First-principles data

NiTe (R3m), 2D sheet, 1-layer slab | LDA | DOS within ~0.2 eV of E$_F$ 0.898 states/eV per atom
Pd$_5$Ag$_4$Zn (P4/mmm) | HSE12 | DOS within ~0.2 eV of E$_F$ 0.231 states/eV per atom
La$_2$C$_2$O (C2/c) | r2SCAN | lowest optical phonon frequency at Γ (imaginary shown as negative) 87.29 cm^-1
hexagonal close-packed Ni, Nb$_\text{Ni}$, 1/36 substitution | r2SCAN (remark: doubtful) | total spin magnetic moment of the cell 21.46 μB